Simulation summary

Compound & Case & Theory & Remark & Total electron-impact ionization cross section at 70 eV [Å²] & Total electron-impact ionization cross section at 100 eV [Å²] & Total electron-impact ionization cross section at 200 eV [Å²] & Total electron-impact ionization cross section at 500 eV [Å²] & Total electron-impact ionization cross section at 1000 eV [Å²] \\
\hline
gaseous VO(NH2) & name: amidooxovanadium & binary-encounter-Bethe (BEB) theory on Hartree-Fock orbitals with an ωB97M-V threshold & not checked against measurements; its ionization threshold is unsure; Hartree-Fock's electronic state may differ from DFT's & 7.68 & 7.71 & 6.50 & 4.03 & 2.51 \\
gaseous SiI(NMe2)3 & name: tris(dimethylamino)iodosilane & binary-encounter-Bethe (BEB) theory on Hartree-Fock orbitals with an ωB97M-V threshold & not checked against measurements & 31.5 & 30.3 & 23.6 & 13.7 & 8.25 \\